compound	space group	system	theory	remark	A_dip(⁴⁷Ti) (A∥ = A_iso + 2A_dip) [MHz]
rutile (TiO₂)	-	Al substituting for Ti complexed with F substituting for O (Al_Ti–F_O), charge -1, spin 1/2, about C1 symmetry, nucleus: Ti with 6 O at 1.98 to 2.04 Å, with the most spin	DD-PBE0 on HSE06 geometries	hardly checked against measurements for such a metal; the orbital term is left out, and may be large	10.8
4H-SiC	P6₃mc	P substituting for Si complexed with Ti substituting for Si (P_Si–Ti_Si), 4H polytype, charge 0, spin 1/2, on the quasi-cubic site of Si and the quasi-cubic site of Si, about C1 symmetry, nucleus: Ti with 4 C at 2.02 to 2.11 Å, part of the defect and with the most spin	r²SCAN on HSE06 geometries	transition-metal guests' couplings missed their lab check; the orbital term is left out, and may be large; in a test radical the isotropic part was over 25% off the all-electron value	9.89